HSE06 on r2SCAN geometries run on V-doped Ge (Fd-3m, 3.12 at.% substitutional V, 1.4×10²¹ cm⁻³), regularly spaced neutral dopants, constrained to the pristine r2SCAN cell, no SO coupling, CBM assigned to the L point (remark: not checked against measurements) finished: position of the Γ conduction-band minimum relative to E_c before doping = -0.047 eV, change with doping in the energy of the zone-centre valley relative to the conduction band edge = 0.098 eV, undoped-host conduction valley offset from the CBM at 0.81 along Γ→X = 0.323 eV
TASK on r2SCAN geometries run on GaAlAs2:Zn (P-4m2, [Zn] = 3.4×10²⁰ cm⁻³, 3.12% of Al sites), ordered alloy, periodically repeated neutral dopants, lattice constants fixed at the undoped r2SCAN values, no SOC (remark: not checked against measurements) finished: position of the Γ conduction-band minimum relative to E_c before doping = 0.161 eV, change with doping in the energy of the zone-centre valley relative to the conduction band edge = -0.003 eV, energy of the conduction valley at 0.94 of the way from Γ to M relative to the band edge in the undoped host = 0.354 eV, doping-induced change in the energy of the conduction valley at 0.94 of the way along Γ→M relative to the CBM = 0.006 eV